First-principles data

According to r2SCAN+rVV10, the band of the Al-Cl stretch of Cl bonded to Al (one mode per cell) at the reacting site after the step MoOCl4 → MoOCl3* + Cl* on bare Al(111) surface (lateral cell size 1.1 nm²) (remark: the product may have lower forms) has a mean length of the stretching bonds of 2.181 Å and a Cartesian force constant between the bond's two atoms (along the bond) of 9.7 eV/Å².
According to r²SCAN, a freestanding nanowire (growth direction [111], diameter 0.47 nm) of Au (Fm3̄m) (longitudinal transport at 300 K, 7 atoms per period) (remark: not checked against measurements; very sensitive to the Fermi level) has a ballistic conductance (Fermi level shifted by -0.2 eV) of 1.84 G₀, a ballistic conductance (Fermi level shifted by -0.1 eV) of 1.99 G₀, a ballistic conductance (Fermi level shifted by +0.1 eV) of 0.915 G₀ and a ballistic conductance (Fermi level shifted by +0.2 eV) of 0.0780 G₀.
At the r2SCAN-D4//ωB97X-D3(BJ) level, the gas-phase ion-pair formation e⁻ + SiCl4(NHMe2) → SiCl3(NHMe2)⁺ + Cl⁻ + e⁻ (remark: not checked against measurements) shows a thermochemical threshold energy at 0 K of 5.62 eV.
At the CCSD(T)//ωB97X-D3(BJ) level, dissociative ionization of gaseous SiH₃O into SiH₃ + O⁺ + 2 e⁻ by electron impact (parent molecule: siloxy radical) (remark: not checked against measurements) shows a thermochemical threshold energy at 0 K of 18.01 eV.